Relaxed structures from a DFT study of these cases:
- N on O's site with added F near the interface of amorphous HfO2 on amorphous In2O3
- N on O's site near the interface of amorphous HfO2 on amorphous In2O3

They can include metastable forms and reference structures, such as a clean host or a free molecule. Learned potentials proposed many of the starting structures, and made any amorphous part.

A periodic cell (Hf40In52NO157, charge +4, net moment 1 μB), relaxed in r2SCAN:
250
Lattice="11 0 0 0 11 0 0 0 26.2338" pbc="T T T"
O 10.894 9.507 0.037
Hf 5.571 5.498 0.35
Hf 7.723 8.156 0.274
O 5.817 9.479 0.281
O 10.973 4.561 0.413
O 9.521 7.213 0.364
O 3.875 6.467 0.495
O 1.049 0.848 0.554
In 9.813 0.235 0.657
O 7.714 0.881 0.737
In 1.771 5.706 0.694
O 2.72 3.706 0.988
O 2.789 9.707 1.122
In 5.705 0.358 1.4
In 0.758 2.894 1.372
In 4.279 8.295 1.429
O 3.764 1.3 1.576
O 6.481 7.189 1.652
O 8.632 9.396 1.706
O 9.894 2.002 1.88
In 10.708 8.371 1.939
In 7.916 2.864 2.039
O 5.544 4.621 2.112
O 1.527 7.333 2.121
In 2.117 0.181 2.451
O 6.078 2.039 2.637
In 4.158 3.087 2.694
O 0.997 4.829 2.872
O 8.197 4.694 3.116
O 0.17 10.241 3.069
O 5.574 10.183 3.237
O 1.36 1.993 3.277
O 4.232 7.513 3.422
In 7.438 9.199 3.357
In 6.433 5.968 3.453
In 10.114 5.381 3.574
In 2.329 6.492 3.839
O 10.011 7.501 3.776
In 10.287 1.456 3.901
O 8.243 1.961 4.07
O 3.471 4.542 4.178
In 6.292 0.97 4.543
O 7.11 7.589 4.526
O 2.641 10.566 4.482
O 4.292 2.011 4.625
In 1.554 3.645 4.63
O 10.415 3.473 4.76
In 4.191 9.074 4.854
In 0.746 9.611 5.028
O 7.798 10.43 4.978
In 8.221 3.624 5.378
O 6.328 5.035 5.389
O 2.188 8.088 5.366
O 9.149 5.517 5.635
O 1.254 5.625 5.569
O 10.671 0.481 5.683
In 8.909 7.543 5.669
In 4.735 3.732 5.803
In 3.139 0.894 6.09
O 6.644 2.431 6.167
O 5.044 10.713 6.172
O 1.779 2.607 6.445
O 10.314 8.921 6.493
In 8.923 10.608 6.649
O 4.546 7.935 6.666
In 10.693 4.905 6.897
In 5.967 6.382 7.024
In 2.549 6.769 7.068
O 7.497 7.929 7.193
O 4.127 5.221 7.29
O 4.162 2.338 7.418
O 9.586 3.092 7.393
In 0.262 1.589 7.496
O 1.836 10.899 7.559
In 5.963 1.385 7.808
In 5.679 9.386 7.832
O 1.469 5.039 8.107
O 7.356 10.797 8.1
O 9.967 6.45 8.223
O 10.05 0.104 8.39
In 2.86 3.595 8.428
O 7.209 5.244 8.532
In 0.267 9.276 8.478
O 1.634 7.701 8.801
O 4.679 0.031 9.03
In 8.175 7.188 9.069
In 8.578 3.457 9.241
O 5.866 7.817 9.181
O 1.426 2.167 9.324
In 2.639 0.401 9.531
O 6.604 2.479 9.499
In 0.466 5.957 9.65
O 9.455 8.836 9.767
O 10.247 4.297 10.049
In 5.919 4.607 10.023
In 8.586 10.818 10.003
O 4.027 3.848 10.135
O 1.144 10.167 10.283
O 9.214 1.794 10.631
In 5.514 1.049 10.814
O 6.625 10.219 10.94
In 0.268 2.769 11.051
In 5.736 8.202 11.191
O 7.575 4.345 11.339
O 7.704 7.256 11.26
O 3.532 1.049 11.385
O 1.526 4.694 11.365
O 0.146 7.028 11.394
O 5.289 6.072 11.455
In 1.471 8.628 11.493
In 3.515 5.032 11.81
In 9.426 8.229 11.889
O 3.407 8.088 12.001
O 8.926 10.267 12.181
In 8.28 2.698 12.386
O 6.554 1.494 12.556
O 0.913 1.545 12.75
In 7.361 5.816 12.827
O 10.217 3.645 12.851
In 0.135 5.46 12.87
In 2.997 2.115 13.091
O 4.377 3.708 13.225
O 0.208 8.928 13.17
O 5.799 8.907 13.242
In 7.062 10.57 13.157
N 3.403 7.625 13.282
O 2.78 6.457 13.366
O 9.284 6.778 13.508
In 10.359 10.818 13.564
O 9.243 1.593 13.964
O 1.686 3.841 14.121
O 7.341 3.791 14.206
O 5.736 6.11 14.209
O 3.69 0.906 14.646
Hf 0.164 2.603 14.569
O 0.527 6.116 14.832
Hf 5.436 4.194 14.906
Hf 5.03 7.981 14.868
O 9.16 9.423 14.942
O 0.5 0.535 15.143
Hf 10.396 7.799 15.094
O 7.042 0.36 15.192
In 2.255 10.501 15.229
Hf 2.319 5.385 15.482
Hf 8.062 2.304 15.571
O 9.776 3.672 15.619
O 1.218 8.663 15.593
O 4.072 9.584 15.845
O 3.664 3.901 15.915
O 6.688 8.287 15.864
O 3.487 7.006 16.038
Hf 5.099 0.587 16.18
O 6.013 2.552 16.214
O 9.295 1.008 16.528
O 1.059 2.443 16.532
O 9.237 6.612 16.485
O 6.1 5.317 16.683
Hf 8.314 10.246 16.657
Hf 7.287 7.012 17.216
Hf 2.407 8.354 17.239
Hf 9.513 4.703 17.309
O 1.821 5.06 17.345
O 10.306 9.842 17.393
O 6.163 10.432 17.425
Hf 0.189 0.73 17.45
O 8.155 3.197 17.47
O 1.886 10.436 17.459
O 3.88 1.177 17.63
Hf 2.679 3.071 17.661
O 0.802 7.432 18.05
O 8.272 8.6 18.018
Hf 6.42 3.973 18.102
O 4.524 3.516 18.51
O 7.888 5.465 18.511
O 8.172 10.917 18.749
O 10.752 4.42 18.758
O 1.627 1.583 18.915
O 6.182 7.607 18.957
Hf 10.23 8.517 18.984
O 3.208 9.029 18.973
O 10.207 1.563 19.063
Hf 6.679 9.644 19.18
Hf 3.07 0.099 19.309
Hf 1.354 5.809 19.392
O 2.252 3.859 19.587
O 3.215 6.429 19.559
O 9.098 7.226 20.032
Hf 0.335 2.914 20.137
O 4.965 10.292 20.132
O 6.183 4.468 20.174
O 10.48 9.96 20.295
Hf 8.981 0.659 20.431
Hf 7.239 6.369 20.435
Hf 4.228 3.586 20.519
Hf 4.023 7.911 20.521
O 3.925 1.59 20.619
O 0.544 7.537 20.551
O 7.219 1.812 20.662
O 0.408 4.922 21.131
O 7.313 10.19 21.08
O 2.022 10.723 21.132
O 8.582 5.072 21.346
O 9.666 2.482 21.363
O 5.556 7.047 21.409
Hf 5.731 0.687 21.626
Hf 0.889 9.153 21.808
O 1.233 2.455 21.924
Hf 7.497 3.484 21.884
O 3.299 4.681 21.903
Hf 9.996 6.51 21.901
O 2.784 8.128 22.023
O 7.894 7.502 22.148
O 5.412 2.806 22.235
O 9.353 0.132 22.409
O 10.062 8.521 22.682
Hf 2.524 1.053 22.823
O 4.274 10.935 22.767
Hf 8.138 9.558 22.921
Hf 1.424 4.418 22.984
O 6.443 4.936 22.992
O 0.805 6.464 23.086
Hf 10.271 1.757 23.312
O 6.821 0.383 23.491
Hf 6.419 6.92 23.459
O 8.27 2.889 23.599
Hf 4.479 4.402 23.583
O 6.188 8.93 23.624
O 0.847 0.535 23.738
O 3.031 2.817 23.786
O 4.528 6.476 23.867
O 1.18 9.01 23.878
O 10.874 3.615 23.971
O 9.41 6.242 23.978
Hf 2.6 7.284 24.038
O 2.568 5.199 24.458
Hf 5.013 10.307 24.591
Hf 10.478 7.878 24.771
O 8.588 9.006 24.842
O 3.134 0.462 24.881
O 3.527 8.922 24.934
O 9.38 1.125 25.029
Hf 7.439 1.779 25.124
In 9.443 4.615 25.272
O 6.886 6.581 25.419
O 5.047 3.91 25.468
O 5.49 1.141 25.582
O 1.256 7.27 25.622
Hf 1.798 10.12 25.588
In 3.576 2.287 25.866
O 7.84 3.596 26.21

A periodic cell (Hf40In52NO157, charge +3, net moment 2 μB), relaxed in r2SCAN:
250
Lattice="11 0 0 0 11 0 0 0 26.2338" pbc="T T T"
Hf 7.725 8.136 0.223
O 5.829 9.473 0.246
Hf 5.548 5.509 0.305
O 9.529 7.168 0.286
O 10.966 4.58 0.436
O 1.066 0.843 0.532
O 3.859 6.473 0.502
In 9.826 0.221 0.632
O 7.728 0.87 0.731
In 1.779 5.712 0.666
O 2.717 3.699 0.961
O 2.799 9.717 1.077
In 5.718 0.357 1.37
In 0.77 2.889 1.354
In 4.284 8.306 1.408
O 3.782 1.302 1.562
O 6.48 7.194 1.615
O 8.669 9.363 1.656
O 9.911 1.99 1.858
In 10.737 8.359 1.893
In 7.933 2.863 2.02
O 5.561 4.626 2.073
O 1.554 7.336 2.095
In 2.134 0.174 2.424
O 6.097 2.039 2.615
In 4.181 3.091 2.676
O 1.043 4.833 2.874
O 8.213 4.694 3.106
O 0.2 10.225 3.055
O 5.606 10.186 3.207
O 1.385 1.99 3.254
In 7.47 9.21 3.309
In 6.431 5.975 3.427
O 4.269 7.507 3.397
In 10.145 5.352 3.553
O 10.041 7.465 3.712
In 2.36 6.484 3.812
In 10.309 1.444 3.882
O 8.267 1.969 4.052
O 3.507 4.541 4.166
In 6.335 0.972 4.525
O 7.151 7.596 4.466
O 2.693 10.575 4.462
O 4.34 2.026 4.623
In 1.581 3.637 4.627
O 10.437 3.456 4.72
In 4.241 9.07 4.835
O 7.864 10.43 4.934
In 0.811 9.624 5.021
O 2.246 8.081 5.32
In 8.268 3.641 5.366
O 6.375 5.052 5.383
O 1.305 5.61 5.581
In 8.956 7.543 5.586
O 10.722 0.49 5.671
O 9.227 5.515 5.655
In 4.777 3.743 5.801
In 3.2 0.903 6.08
O 5.114 10.72 6.135
O 6.693 2.443 6.152
O 1.833 2.596 6.425
O 10.364 8.908 6.447
O 4.623 7.934 6.64
In 8.988 10.592 6.619
In 10.766 4.936 6.958
In 2.612 6.755 7.026
In 6.033 6.364 7.073
O 7.595 7.91 7.138
O 4.188 5.218 7.286
O 4.214 2.347 7.446
O 9.673 3.111 7.427
In 0.33 1.599 7.503
O 1.896 10.9 7.532
In 6.029 1.383 7.783
In 5.772 9.353 7.803
O 7.428 10.79 8.075
O 1.551 5.037 8.151
O 10.102 6.475 8.274
O 10.128 0.087 8.363
In 2.958 3.62 8.505
In 0.292 9.224 8.48
O 7.278 5.181 8.571
O 1.699 7.715 8.671
In 8.289 7.159 9.018
O 4.754 10.968 8.958
O 6.019 7.697 9.097
In 8.669 3.505 9.284
O 1.523 2.165 9.353
In 2.696 0.338 9.479
O 6.629 2.439 9.514
In 0.64 6.041 9.719
O 9.504 8.845 9.754
In 8.686 10.82 9.984
O 10.392 4.354 10.051
In 5.978 4.565 10.106
O 4.022 4.051 10.241
O 1.174 10.164 10.284
O 9.297 1.805 10.612
In 5.601 0.916 10.74
O 3.781 8.265 10.81
O 6.728 10.099 10.886
In 0.338 2.827 11.069
In 5.978 8.082 11.132
O 7.873 7.134 11.189
O 3.622 0.884 11.321
O 7.703 4.278 11.302
O 0.236 7.178 11.425
O 1.636 4.881 11.512
O 5.525 6.01 11.677
N 3.224 7.774 11.81
In 1.395 8.87 11.763
In 9.457 8.221 11.916
In 3.614 5.196 12.063
O 8.963 10.262 12.159
In 8.289 2.618 12.374
O 6.609 1.362 12.483
O 1.033 1.686 12.751
O 10.215 3.673 12.855
In 0.145 5.521 12.943
In 7.58 5.728 12.854
In 3.104 2.025 12.959
In 7.01 10.422 13.137
O 4.444 3.567 13.177
O 5.646 8.801 13.157
O 0.196 9.017 13.41
O 9.389 6.743 13.474
In 10.16 10.795 13.752
O 9.241 1.627 13.989
O 3.936 6.012 14.146
O 7.268 3.737 14.177
O 1.558 4.035 14.258
Hf 0.191 2.647 14.546
O 6.467 6.261 14.591
O 3.595 1.02 14.673
O 0.767 6.455 14.718
Hf 5.346 4.334 14.848
Hf 4.879 7.91 14.835
O 8.906 9.297 14.763
O 6.974 0.344 15.094
O 0.47 0.535 15.161
Hf 10.544 7.986 15.276
In 2.275 10.578 15.438
Hf 2.403 5.507 15.513
Hf 7.998 2.275 15.575
O 9.73 3.614 15.641
O 4.171 9.701 15.63
O 1.394 8.717 15.734
O 6.438 8.464 15.899
O 3.61 3.887 15.96
Hf 5.056 0.647 16.123
O 5.946 2.601 16.163
O 9.277 6.479 16.274
O 3.465 7.17 16.357
Hf 8.128 10.075 16.535
O 9.152 0.86 16.552
O 0.94 2.382 16.594
Hf 7.287 6.805 16.569
O 5.802 5.323 16.738
O 10.174 9.475 16.977
Hf 9.458 4.671 17.304
O 1.684 5.031 17.335
Hf 0.081 0.718 17.44
O 3.712 1.098 17.531
O 8.071 3.199 17.467
Hf 2.29 8.274 17.549
O 6.275 10.691 17.453
Hf 2.587 3.114 17.633
O 1.7 10.379 17.668
O 7.968 8.342 17.802
Hf 6.296 3.955 18.05
O 0.545 7.396 18.048
O 7.734 5.577 18.293
O 4.452 3.35 18.542
O 10.629 4.387 18.808
O 8.491 10.401 18.8
O 1.541 1.621 18.942
Hf 9.94 8.606 18.878
O 10.104 1.553 19.031
Hf 6.591 9.672 19.142
O 3.252 9.1 19.162
O 3.014 6.539 19.27
O 5.868 7.824 19.326
Hf 3.009 0.156 19.359
Hf 1.165 5.778 19.381
O 2.189 3.906 19.599
O 5.029 10.736 19.906
O 9.044 7.207 19.953
Hf 0.286 2.88 20.149
O 6.139 4.459 20.084
O 10.555 9.934 20.224
Hf 7.156 6.391 20.268
Hf 8.96 0.596 20.439
Hf 4.148 3.586 20.528
Hf 4.027 7.666 20.48
O 7.237 1.792 20.586
O 0.489 7.437 20.578
O 3.688 1.656 20.79
O 7.236 10.211 21.051
O 0.322 4.884 21.161
O 1.975 10.707 21.177
O 9.63 2.452 21.343
O 8.473 5.1 21.274
O 5.462 6.673 21.481
Hf 5.691 0.744 21.585
Hf 0.88 9.08 21.739
Hf 7.487 3.472 21.846
O 3.254 4.736 21.893
Hf 9.918 6.51 21.858
O 1.143 2.441 21.97
O 7.805 7.546 22.021
O 2.786 8.029 22.001
O 5.411 2.813 22.15
O 9.352 0.097 22.372
O 10.026 8.504 22.625
O 4.282 10.881 22.711
Hf 2.517 1.033 22.797
Hf 8.077 9.536 22.893
Hf 1.363 4.417 22.999
O 6.471 4.798 23.138
O 0.698 6.443 23.146
Hf 10.266 1.75 23.298
Hf 6.475 6.811 23.407
O 6.809 0.321 23.48
O 8.255 2.785 23.522
Hf 4.455 4.399 23.59
O 6.175 8.84 23.621
O 0.849 0.552 23.794
O 3.026 2.817 23.756
O 1.169 9.001 23.82
O 9.269 6.252 23.905
O 10.814 3.623 23.998
O 4.572 6.438 23.969
Hf 2.619 7.283 24.017
O 2.543 5.202 24.447
Hf 5.035 10.283 24.545
Hf 10.483 7.856 24.701
O 3.166 0.447 24.837
O 8.593 8.995 24.798
O 3.52 8.913 24.896
O 9.377 1.088 25.009
Hf 7.452 1.763 25.104
In 9.427 4.7 25.304
O 6.913 6.545 25.408
O 5.008 3.889 25.475
Hf 1.79 10.122 25.528
O 5.504 1.127 25.553
O 1.263 7.289 25.596
In 3.571 2.263 25.847
O 7.863 3.574 26.174
O 10.899 9.491 26.228

A periodic cell (Hf40In52NO157, charge +1), relaxed in r2SCAN:
250
Lattice="11 0 0 0 11 0 0 0 26.2338" pbc="T T T"
Hf 5.456 5.567 0.248
Hf 7.718 8.162 0.209
O 5.841 9.508 0.23
O 9.525 7.206 0.306
O 10.935 4.59 0.402
O 1.067 0.87 0.515
O 3.784 6.539 0.541
In 9.827 0.233 0.621
O 7.729 0.87 0.719
In 1.723 5.745 0.732
O 2.692 3.723 0.965
O 2.799 9.738 1.083
In 5.716 0.395 1.349
In 0.745 2.907 1.32
In 4.309 8.358 1.442
O 3.775 1.33 1.556
O 6.421 7.298 1.645
O 8.649 9.39 1.657
O 9.886 2.015 1.839
In 10.687 8.404 1.907
In 7.916 2.908 1.993
O 5.529 4.693 2.032
O 1.493 7.396 2.138
In 2.115 0.208 2.407
O 6.083 2.085 2.592
In 4.167 3.145 2.644
O 0.996 4.893 2.847
O 8.191 4.754 3.046
O 0.166 10.283 3.046
O 1.357 2.034 3.231
O 5.582 10.224 3.183
In 7.427 9.215 3.293
In 6.423 5.998 3.414
O 4.214 7.569 3.435
In 10.101 5.414 3.557
O 9.964 7.525 3.729
In 2.323 6.556 3.84
In 10.278 1.5 3.86
O 8.234 2.033 4.055
O 3.477 4.586 4.139
O 2.663 10.622 4.437
In 6.311 1.009 4.519
O 7.094 7.627 4.489
O 4.328 2.072 4.599
In 1.546 3.698 4.591
O 10.403 3.513 4.695
In 4.206 9.122 4.867
O 7.835 10.461 4.91
In 0.772 9.703 5.022
In 8.25 3.663 5.423
O 6.36 5.075 5.389
O 2.191 8.155 5.367
O 10.675 0.554 5.648
O 9.185 5.566 5.643
O 1.261 5.673 5.556
In 8.891 7.596 5.622
In 4.745 3.783 5.782
In 3.17 0.966 6.05
O 5.066 10.754 6.128
O 6.66 2.452 6.173
O 1.802 2.658 6.375
O 10.315 8.975 6.444
In 8.936 10.672 6.609
O 4.574 7.974 6.666
In 10.727 5.009 6.954
In 5.976 6.386 7.119
In 2.582 6.829 7.054
O 4.133 5.263 7.227
O 7.519 7.933 7.183
O 4.168 2.404 7.45
O 9.606 3.188 7.392
In 0.302 1.681 7.473
O 1.861 10.981 7.465
In 5.976 1.437 7.833
In 5.716 9.393 7.858
O 1.524 5.125 8.115
O 7.376 10.836 8.062
O 10.073 0.201 8.325
O 10.058 6.526 8.278
In 0.271 9.318 8.442
In 2.956 3.728 8.52
O 7.238 5.225 8.6
O 1.708 7.788 8.759
O 4.719 0.014 8.979
In 8.226 7.212 9.063
O 5.873 7.742 9.156
O 1.491 2.275 9.296
In 8.646 3.542 9.309
In 2.675 0.477 9.438
O 6.583 2.484 9.566
In 0.6 6.057 9.723
O 9.497 8.917 9.652
O 10.399 4.364 10.005
In 8.652 10.881 9.974
O 1.185 10.24 10.149
O 3.987 4.361 10.182
In 5.995 4.573 10.2
O 9.282 1.867 10.61
In 5.585 0.93 10.837
O 6.703 10.127 10.878
In 0.336 2.872 11.081
O 7.879 7.304 11.17
In 5.712 8.139 11.209
O 3.586 1.144 11.25
O 7.782 4.349 11.336
In 1.827 8.728 11.318
O 0.316 7.238 11.412
O 1.64 4.904 11.507
O 5.656 6.001 11.735
In 9.579 8.303 11.795
N 3.584 7.886 11.997
In 3.625 5.46 12.074
O 9.092 10.302 12.071
In 8.319 2.683 12.444
O 6.719 1.329 12.501
O 1.01 1.685 12.719
In 7.591 5.939 12.795
O 10.248 3.722 12.883
In 3.073 2.181 13.013
In 0.212 5.559 12.952
O 4.508 3.633 13.082
O 0.832 9.451 13.054
In 7.204 10.388 13.141
O 6.115 8.636 13.254
O 3.48 8.479 13.363
O 9.504 6.884 13.45
In 10.415 10.853 13.581
O 9.303 1.576 13.986
O 7.294 3.581 14.236
O 1.66 3.945 14.208
O 4.044 5.909 14.22
O 3.703 0.786 14.425
In 2.324 10.152 14.452
Hf 0.215 2.628 14.565
O 6.562 6.149 14.619
O 9.1 9.358 14.64
Hf 5.406 4.231 14.822
O 0.791 6.364 14.794
Hf 4.87 7.843 14.753
O 6.994 0.259 15.111
O 0.659 0.534 15.137
Hf 10.454 7.882 15.303
Hf 2.474 5.441 15.541
Hf 8 2.137 15.599
O 1.244 8.781 15.641
O 9.737 3.554 15.663
O 3.974 9.582 15.809
O 3.639 3.758 15.925
O 6.492 8.436 15.878
Hf 4.952 0.49 16.102
O 5.944 2.482 16.197
O 9.243 6.408 16.292
O 3.466 7.099 16.345
O 9.228 0.727 16.536
Hf 8.141 9.967 16.502
O 0.956 2.457 16.588
Hf 7.237 6.748 16.596
O 5.791 5.237 16.747
O 10.061 9.164 16.948
Hf 0.199 0.734 17.334
Hf 9.441 4.591 17.32
Hf 2.346 8.474 17.305
O 1.842 4.993 17.395
O 6.27 10.62 17.434
O 3.685 1.017 17.524
O 8.087 3.089 17.493
Hf 2.641 3.043 17.642
O 7.902 8.257 17.873
O 1.52 10.312 17.896
Hf 6.303 3.858 18.038
O 0.754 7.402 18.055
O 7.73 5.484 18.307
O 4.478 3.263 18.56
O 10.693 4.377 18.776
O 8.519 10.34 18.766
O 1.582 1.606 18.914
Hf 10.036 8.527 18.899
O 10.163 1.494 18.997
O 3.254 8.961 19.125
Hf 6.614 9.609 19.112
Hf 1.29 5.767 19.35
Hf 2.974 0.065 19.352
O 5.872 7.763 19.375
O 2.197 3.822 19.627
O 3.217 6.195 19.604
O 9.112 7.105 19.928
O 5.005 10.655 19.894
Hf 0.308 2.855 20.11
O 6.149 4.42 20.091
Hf 7.176 6.348 20.249
O 10.518 9.873 20.291
Hf 8.997 0.545 20.383
Hf 4.139 3.59 20.524
Hf 4.066 7.623 20.526
O 7.243 1.746 20.558
O 0.529 7.425 20.569
O 3.701 1.624 20.787
O 7.235 10.177 21.027
O 0.351 4.876 21.151
O 1.983 10.663 21.181
O 9.639 2.424 21.303
O 8.472 5.069 21.307
Hf 5.675 0.709 21.524
O 5.511 6.62 21.553
Hf 7.486 3.423 21.819
Hf 9.946 6.473 21.837
Hf 0.894 9.042 21.756
O 1.141 2.408 21.967
O 3.256 4.669 21.956
O 7.838 7.538 21.985
O 5.419 2.781 22.144
O 2.811 7.986 22.065
O 9.343 0.083 22.354
O 10.043 8.472 22.639
O 4.294 10.852 22.7
Hf 2.536 1.015 22.784
Hf 8.081 9.515 22.862
Hf 1.371 4.402 22.992
O 6.504 4.732 23.191
O 0.665 6.41 23.182
Hf 10.28 1.718 23.254
Hf 6.569 6.75 23.412
O 6.814 0.275 23.473
O 8.277 2.739 23.492
Hf 4.479 4.365 23.599
O 6.199 8.782 23.638
O 0.864 0.512 23.773
O 3.028 2.784 23.783
O 1.18 8.962 23.841
O 9.202 6.246 23.899
O 10.815 3.59 23.981
O 4.652 6.38 24.093
Hf 2.652 7.255 24.059
O 2.554 5.189 24.441
Hf 5.059 10.266 24.526
Hf 10.479 7.837 24.704
O 3.178 0.42 24.831
O 8.601 8.993 24.788
O 3.538 8.895 24.913
O 9.396 1.061 24.987
Hf 7.466 1.724 25.07
In 9.41 4.651 25.244
O 5.505 1.13 25.527
O 4.975 3.882 25.514
O 6.937 6.531 25.462
Hf 1.8 10.106 25.516
O 1.257 7.278 25.611
In 3.545 2.252 25.845
O 7.877 3.528 26.133
O 10.905 9.506 26.229

A periodic cell (Hf40In52NO157, net moment 1 μB), relaxed in r2SCAN:
250
Lattice="11 0 0 0 11 0 0 0 26.2338" pbc="T T T"
O 10.905 9.489 0.035
Hf 5.391 5.538 0.23
Hf 7.739 8.206 0.242
O 5.851 9.521 0.236
O 0.026 4.543 0.262
O 9.523 7.194 0.301
In 9.822 0.233 0.595
O 1.091 0.828 0.558
O 3.783 6.574 0.637
O 7.724 0.896 0.715
In 1.699 5.749 0.81
O 2.748 3.708 0.989
O 2.793 9.66 1.152
In 5.744 0.406 1.374
In 0.756 2.907 1.369
In 4.405 8.386 1.54
O 3.788 1.291 1.585
O 8.691 9.447 1.666
O 9.913 1.972 1.84
O 6.545 7.468 1.831
In 7.963 2.896 2.009
O 5.554 4.764 2.048
In 10.668 8.424 1.989
O 1.367 7.271 2.312
In 2.152 0.159 2.471
O 6.091 2.132 2.582
In 4.183 3.167 2.646
O 0.92 4.675 2.725
O 8.276 4.712 3.107
O 0.237 10.206 3.176
O 5.66 10.212 3.183
O 1.364 1.942 3.283
In 7.477 9.096 3.328
In 6.571 5.98 3.44
O 4.207 7.648 3.518
In 10.213 5.417 3.694
O 9.707 7.499 3.675
In 10.283 1.383 3.866
O 8.245 1.942 4.012
In 2.399 6.574 3.974
O 3.424 4.627 4.172
In 6.349 0.979 4.5
O 2.739 10.562 4.51
O 4.301 2.131 4.562
In 1.519 3.639 4.579
O 10.376 3.396 4.698
O 6.993 7.616 4.669
O 7.932 10.39 4.901
In 4.367 9.146 4.992
In 0.897 9.691 5.191
O 0.927 5.629 5.285
In 8.299 3.598 5.397
O 6.4 5.042 5.375
O 2.301 8.075 5.542
O 10.71 0.51 5.697
O 9.146 5.526 5.745
In 8.905 7.572 5.674
In 4.776 3.802 5.766
In 3.215 0.986 6.059
O 6.7 2.438 6.138
O 5.146 10.9 6.062
O 1.816 2.667 6.422
O 10.389 8.895 6.485
In 8.998 10.573 6.625
O 4.731 8.109 6.846
In 10.747 4.995 7.006
In 6.11 6.39 7.08
O 4.235 5.322 7.207
In 2.845 6.961 7.276
O 7.647 7.927 7.318
O 4.227 2.434 7.401
O 9.68 3.098 7.387
In 0.322 1.606 7.495
O 1.89 10.938 7.476
In 5.98 1.346 7.738
O 1.633 5.173 8.02
O 7.442 10.817 8.04
O 10.17 6.538 8.34
In 5.912 9.278 8.265
O 10.145 0.067 8.388
In 2.928 3.644 8.464
O 7.362 5.066 8.548
In 0.264 9.187 8.595
O 1.761 7.781 8.812
O 4.653 10.969 8.894
In 8.305 7.038 9.156
O 5.974 7.359 9.176
O 1.518 2.175 9.322
In 8.691 3.403 9.272
In 2.618 0.319 9.501
O 6.609 2.318 9.529
In 0.737 6.012 9.745
O 9.518 8.813 9.758
O 10.472 4.304 9.863
In 8.632 10.766 9.971
O 4.036 4.152 10.125
In 6.036 4.463 10.094
O 6.59 9.83 10.45
O 1.271 10.025 10.411
O 9.341 1.743 10.617
In 5.588 0.711 10.739
In 0.341 2.872 11.06
O 7.836 4.173 11.232
O 3.608 7.314 11.153
In 5.709 7.845 11.217
O 3.612 0.979 11.279
O 7.907 7.206 11.253
O 1.642 4.721 11.491
O 0.45 7.14 11.467
In 2.036 8.556 11.671
O 5.745 5.751 11.788
In 3.65 5.33 11.933
In 9.65 8.218 11.871
O 8.929 10.24 12.075
O 6.721 1.036 12.399
In 8.239 2.499 12.375
O 0.978 1.596 12.71
O 10.21 3.658 12.825
In 7.708 5.685 12.778
In 3.095 2.088 12.948
In 0.234 5.489 12.982
O 4.386 3.638 13.119
O 5.704 8.763 13.157
In 10.495 10.997 13.248
O 0.085 9.027 13.339
O 9.491 6.706 13.434
In 7.189 10.216 13.36
N 3.02 8.986 13.493
O 9.249 1.544 13.979
O 7.188 3.495 14.096
O 1.517 4.002 14.243
O 3.976 6.037 14.179
O 3.683 1.002 14.6
Hf 0.111 2.653 14.584
O 6.691 6.038 14.571
O 8.659 9.227 14.74
Hf 5.355 4.32 14.792
O 0.783 6.479 14.762
Hf 4.527 8.023 14.774
In 2.243 10.434 14.794
O 0.496 0.55 15.095
Hf 10.447 8.045 15.141
O 6.89 0.376 15.164
Hf 2.402 5.502 15.536
Hf 7.935 2.234 15.593
O 9.664 3.641 15.624
O 1.211 8.844 15.733
O 3.572 3.851 15.925
O 6.163 8.422 15.852
O 3.856 9.748 16.095
Hf 4.914 0.611 16.211
O 5.902 2.628 16.226
O 9.242 6.529 16.283
O 3.336 7.179 16.343
Hf 7.171 6.837 16.442
Hf 8.085 10.094 16.525
O 9.136 0.859 16.571
O 0.885 2.444 16.588
O 5.699 5.368 16.695
O 10.064 9.413 16.916
Hf 9.401 4.737 17.291
Hf 0.089 0.753 17.384
O 1.731 5.061 17.384
Hf 2.284 8.539 17.406
O 8.034 3.238 17.458
O 6.247 10.714 17.488
O 3.661 1.173 17.632
Hf 2.563 3.117 17.648
O 7.835 8.367 17.766
O 1.533 10.416 17.887
Hf 6.24 4.003 17.993
O 7.652 5.62 18.246
O 0.67 7.5 18.161
O 4.401 3.448 18.54
O 10.608 4.449 18.794
Hf 9.925 8.615 18.822
O 8.476 10.377 18.811
O 1.5 1.667 18.945
O 10.089 1.537 19.023
Hf 6.564 9.656 19.134
O 3.176 9.022 19.236
Hf 2.925 0.138 19.39
Hf 1.215 5.826 19.391
O 5.834 7.819 19.416
O 2.133 3.884 19.631
O 3.156 6.262 19.607
O 9.071 7.177 19.907
O 4.968 10.713 19.907
Hf 0.246 2.915 20.125
O 6.134 4.468 20.083
Hf 7.146 6.394 20.244
O 10.502 9.873 20.261
Hf 8.944 0.583 20.416
Hf 4.098 3.644 20.515
O 7.207 1.774 20.576
Hf 4.033 7.646 20.576
O 0.529 7.402 20.702
O 3.666 1.683 20.786
O 7.19 10.211 21.053
O 0.305 4.906 21.184
O 1.94 10.713 21.215
O 9.586 2.466 21.317
O 8.439 5.117 21.301
Hf 5.634 0.751 21.542
O 5.497 6.643 21.594
Hf 7.459 3.462 21.816
Hf 0.86 9.073 21.778
Hf 9.896 6.524 21.861
O 1.102 2.443 21.975
O 3.216 4.7 21.96
O 7.821 7.58 21.992
O 5.386 2.831 22.137
O 2.791 7.997 22.122
O 9.325 0.099 22.355
O 10.024 8.511 22.672
O 4.263 10.889 22.719
Hf 2.485 1.039 22.819
Hf 8.054 9.54 22.886
Hf 1.321 4.43 23.017
O 6.491 4.746 23.219
Hf 10.242 1.747 23.259
O 0.554 6.401 23.297
O 6.788 0.287 23.488
O 8.218 2.736 23.481
Hf 6.604 6.75 23.459
Hf 4.449 4.381 23.593
O 6.194 8.785 23.665
O 0.818 0.546 23.784
O 3 2.799 23.806
O 10.732 3.626 23.939
O 9.063 6.292 23.908
O 1.172 8.975 23.878
Hf 2.654 7.277 24.109
O 4.667 6.376 24.161
O 2.55 5.213 24.435
Hf 5.05 10.278 24.538
Hf 10.481 7.849 24.737
O 8.606 9.034 24.816
O 3.145 0.406 24.857
O 3.554 8.899 24.943
O 9.366 1.088 24.986
Hf 7.436 1.761 25.085
In 9.398 4.707 25.265
O 5.486 1.135 25.54
O 4.964 3.86 25.5
O 6.877 6.579 25.563
Hf 1.814 10.069 25.598
O 1.286 7.32 25.679
In 3.529 2.225 25.872
O 7.88 3.555 26.148
